r2SCAN with the coupling to phonons run on LiCa2Al3 (R-3m) finished: linear specific heat coefficient γ_el (r2SCAN, incl. any SOC correction) = 11.52 mJ/(mol K²)
Eliashberg theory (on r2SCAN's linear response, with PBEsol's spin-orbit correction) run on tetragonal diplatinum silicide finished: linear specific heat coefficient γ_el (r2SCAN, incl. any SOC correction) = 2.25 mJ/(mol K²), anisotropic Eliashberg T_c (r2SCAN, with any spin-orbit correction) = 0.3 K, electron-phonon coupling constant = 0.27, isotropic Eliashberg T_c = 0.0 K, λ × mean-squared phonon energy from r2SCAN (SOC correction included, if any) = 117 meV², r2SCAN logarithmically averaged phonon energy ħω_log, with the spin-orbit coupling correction if any = 11.9 meV
Eliashberg theory (on r2SCAN's linear response, with PBEsol's spin-orbit correction) run on PaSc3Os4 (P4/mmm) finished: linear specific heat coefficient γ_el (r2SCAN, incl. any SOC correction) = 7.49 mJ/(mol K²), anisotropic Eliashberg T_c (r2SCAN, with any spin-orbit correction) = 0.0 K, electron-phonon coupling constant = 0.19, isotropic Eliashberg T_c = 0.0 K, λ × mean-squared phonon energy from r2SCAN (SOC correction included, if any) = 55 meV², r2SCAN logarithmically averaged phonon energy ħω_log, with the spin-orbit coupling correction if any = 13.7 meV
r2SCAN with the coupling to phonons run on Pd3B (Pnma) finished: linear specific heat coefficient γ_el (r2SCAN, incl. any SOC correction) = 4.22 mJ/(mol K²)